Compound; System; Method; Remark; Result
clean Cu(111); "reaction [C6H5S]* + Ru(EtCp)2 → EtCp* + [C6H5S]Ru(EtCp) (Ru(EtCp)2 = bis(ethylcyclopentadienyl)ruthenium) at a full inhibitor layer of benzenethiol (bound by PhSH → C6H5S* + ½ H2; 5.4 per nm²), less one molecule per cell,, 1.48 nm² supercell, gas pressure 10 Pa"; transition-state theory on optB88-vdW//r2SCAN+rVV10; "not checked against measurements; a higher saddle may lie on the way; an inhibitor lifts off the surface, over an unknown barrier; from a constrained structure, not a true saddle; the separated products may be too high; with estimated vibrations"; "log10 of the net rate per site in s⁻¹ at 150 °C, for this reaction in the absence of competing ones -29.0; log10 of the net rate per site in s⁻¹ at 250 °C, for this reaction in the absence of competing ones -23.6; log10 of the net rate per site in s⁻¹ at 350 °C, for this reaction in the absence of competing ones -19.9"
amorphous SiO2 with 4.1 OH per nm²; reaction O-H* + Mo(cht)(CO)3 → O-Mo(CO)3(cht·H)* (Mo(cht)(CO)3 = tricarbonyl(cycloheptatriene)molybdenum), 1.45 nm² cell, gas at 10 Pa; transition-state theory on optB88-vdW//r2SCAN+rVV10; "r2SCAN+rVV10 missed its lab check on sticking probabilities; a lower path may exist; one patch of a glass that a learned potential made; the product can fall back, so it assumes a further step that takes 1 s; the slab has a lower form"; "log10 of the net rate per site in s⁻¹ at 150 °C, for this reaction in the absence of competing ones 0.0; log10 of the net rate per site in s⁻¹ at 250 °C, for this reaction in the absence of competing ones -2.3; log10 of the net rate per site in s⁻¹ at 350 °C, for this reaction in the absence of competing ones -4.2; log10 of the net rate per site in s⁻¹ at 450 °C, for this reaction in the absence of competing ones -5.6"
clean C54-TiSi2(001); reaction Hf(NMe2)4 → Hf(NMe2)3* + NMe2* (Hf(NMe2)4 = tetrakis(dimethylamido)hafnium), 1.57 nm² supercell, gas pressure 10 Pa; transition-state theory on r2SCAN+rVV10; "this method missed its lab check on sticking probabilities; the product can fall back, so it assumes a further step that takes 1 s; the slab has a lower form"; "log10 of the net rate per site in s⁻¹ at 150 °C, for this reaction in the absence of competing ones 2.3; log10 of the net rate per site in s⁻¹ at 250 °C, for this reaction in the absence of competing ones 2.0; log10 of the net rate per site in s⁻¹ at 350 °C, for this reaction in the absence of competing ones 1.9; log10 of the net rate per site in s⁻¹ at 450 °C, for this reaction in the absence of competing ones 1.7"
β-phase Si3N4(0001) covered by 6.0 OH and 6.0 NH per nm²; reaction O-H* + RuO4 → O-RuO3(OH)*, 1.50 nm² supercell, gas pressure 10 Pa; transition-state theory on HSE06-D3(BJ)//r2SCAN+rVV10; "r2SCAN+rVV10 missed its lab check on sticking probabilities; its electronic state is in doubt; the product can fall back, so it assumes a further step that takes 1 s; the slab has a lower form"; "log10 of the net rate per site in s⁻¹ at 150 °C, for this reaction in the absence of competing ones -21.5; log10 of the net rate per site in s⁻¹ at 250 °C, for this reaction in the absence of competing ones -19.7; log10 of the net rate per site in s⁻¹ at 350 °C, for this reaction in the absence of competing ones -18.5; log10 of the net rate per site in s⁻¹ at 450 °C, for this reaction in the absence of competing ones -17.6"
pristine TiN(100); "reaction MoF6 → MoF6* (between the inhibitors) at a full inhibitor layer of ethanol (bound by EtOH → C2H5O* + ½ H2; 6.7 per nm²), 1.78 nm² supercell, gas pressure 10 Pa"; transition-state theory on optB88-vdW//r2SCAN+rVV10; "not checked against measurements; each molecule is taken to wait as the bound ion; from a constrained structure, not a true saddle; its electronic state is in doubt; the adsorbed precursor is ionized, so this holds only at about one per cell; the product can fall back, so it assumes a further step that takes 1 s; the top may be a constrained point on the way into the layer; with estimated vibrations"; "log10 of the net rate per site in s⁻¹ at 250 °C, for this reaction in the absence of competing ones 0.4; log10 of the net rate per site in s⁻¹ at 400 °C, for this reaction in the absence of competing ones -0.6; log10 of the net rate per site in s⁻¹ at 550 °C, for this reaction in the absence of competing ones -2.9"
amorphous Ta2O5 (4.7 OH per nm²) with Ru(tmm)(CO)3 chemisorbed as O-Ru(CO)3(tmm·H)* via H transfer from O-H* to the tmm ligand; reaction Ru(CO)3(tmm·H)* + H2 → RuH(CO)3* + tmm·H2, 1.27 nm² supercell, gas pressure 10 Pa; transition-state theory on ωB97M-V//r2SCAN+rVV10; "not checked against measurements; one patch of a glass that a learned potential made; the slab has a lower form; with estimated vibrations"; "log10 of the net rate per site in s⁻¹ at 150 °C, for this reaction in the absence of competing ones -13.2; log10 of the net rate per site in s⁻¹ at 250 °C, for this reaction in the absence of competing ones -10.1; log10 of the net rate per site in s⁻¹ at 350 °C, for this reaction in the absence of competing ones -8.1; log10 of the net rate per site in s⁻¹ at 450 °C, for this reaction in the absence of competing ones -6.5"
clean amorphous HfO2; reaction Hf(NMe2)4 → Hf(NMe2)3* + NMe2* (Hf(NMe2)4 = tetrakis(dimethylamido)hafnium), 1.19 nm² supercell, gas pressure 10 Pa; transition-state theory on optB88-vdW//r2SCAN+rVV10; "r2SCAN+rVV10 missed its lab check on sticking probabilities; one patch of a glass that a learned potential made; other bonds change too; the adsorbed molecule has a nearly broken bond"; "log10 of the net rate per site in s⁻¹ at 150 °C, for this reaction in the absence of competing ones 4.1; log10 of the net rate per site in s⁻¹ at 250 °C, for this reaction in the absence of competing ones 4.1; log10 of the net rate per site in s⁻¹ at 350 °C, for this reaction in the absence of competing ones 4.0; log10 of the net rate per site in s⁻¹ at 450 °C, for this reaction in the absence of competing ones 4.0"
bare Mo(110); "reaction toluidine → C7H8N* + H* (by N-H scission; toluidine = p-toluidine), 1.12 nm² cell, gas at 10 Pa"; transition-state theory on rev-vdW-DF2//r2SCAN+rVV10; "this method missed its lab check on sticking probabilities; assumes that the H is carried off; with estimated vibrations"; "log10 of the net rate per site in s⁻¹ at 150 °C, for this reaction in the absence of competing ones 3.6; log10 of the net rate per site in s⁻¹ at 250 °C, for this reaction in the absence of competing ones 4.3; log10 of the net rate per site in s⁻¹ at 350 °C, for this reaction in the absence of competing ones 4.3; log10 of the net rate per site in s⁻¹ at 450 °C, for this reaction in the absence of competing ones 4.3"
a-Al2O3 (7.2 OH/nm²); reaction SiHCl3 → SiHCl2* + Cl*, 1.11 nm² supercell, gas pressure 10 Pa; transition-state theory on r2SCAN+rVV10; "this method missed its lab check on sticking probabilities; a product has no bond to the surface, and might desorb; includes a surface proton's move; one patch of a glass that a learned potential made; other bonds change too; the product can fall back, so it assumes a further step that takes 1 s; the slab has a lower form; with estimated vibrations"; "log10 of the net rate per site in s⁻¹ at 150 °C, for this reaction in the absence of competing ones -0.6; log10 of the net rate per site in s⁻¹ at 250 °C, for this reaction in the absence of competing ones -3.1; log10 of the net rate per site in s⁻¹ at 350 °C, for this reaction in the absence of competing ones -4.8; log10 of the net rate per site in s⁻¹ at 450 °C, for this reaction in the absence of competing ones -6.0"
Si(100) (2×1) reconstructed surface with every dimer atom capped by one H; reaction Si-H* + Si2H6 → Si-SiH3* + SiH4, 1.18 nm² supercell, gas pressure 10 Pa; transition-state theory on optB88-vdW//r2SCAN+rVV10; r2SCAN+rVV10 missed its lab check on sticking probabilities; "log10 of the net rate per site in s⁻¹ at 150 °C, for this reaction in the absence of competing ones -20.8; log10 of the net rate per site in s⁻¹ at 250 °C, for this reaction in the absence of competing ones -16.6; log10 of the net rate per site in s⁻¹ at 350 °C, for this reaction in the absence of competing ones -13.8; log10 of the net rate per site in s⁻¹ at 450 °C, for this reaction in the absence of competing ones -11.7"
clean Ru(0001); "reaction [C6H5N]H* + Ta(NMe2)5 → [C6H5N]Ta(NMe2)4* + HNMe2 (Ta(NMe2)5 = pentakis(dimethylamido)tantalum) at a full inhibitor layer of aniline (bound by aniline → C6H6N* + ½ H2; 1.9 per nm²), 1.57 nm² supercell, gas pressure 10 Pa"; transition-state theory on r2SCAN+rVV10; "not checked against measurements; with estimated vibrations"; "log10 of the net rate per site in s⁻¹ at 150 °C, for this reaction in the absence of competing ones -6.0; log10 of the net rate per site in s⁻¹ at 250 °C, for this reaction in the absence of competing ones -6.2; log10 of the net rate per site in s⁻¹ at 350 °C, for this reaction in the absence of competing ones -6.3"
clean W(110); "reaction Mo(CO)6 → Mo(CO)6* (between the inhibitors) at a full inhibitor layer of isopropanol (bound by iPrOH → C3H7O* + ½ H2; 4.0 per nm²), less one molecule per cell,, 1.48 nm² supercell, gas pressure 10 Pa"; transition-state theory on optB88-vdW//r2SCAN+rVV10; "not checked against measurements; from a constrained structure, not a true saddle; the inhibitors move aside, over an unknown barrier; the top may be a constrained point on the way into the layer; with estimated vibrations"; "log10 of the net rate per site in s⁻¹ at 150 °C, for this reaction in the absence of competing ones -7.3; log10 of the net rate per site in s⁻¹ at 250 °C, for this reaction in the absence of competing ones -6.4; log10 of the net rate per site in s⁻¹ at 350 °C, for this reaction in the absence of competing ones -5.7"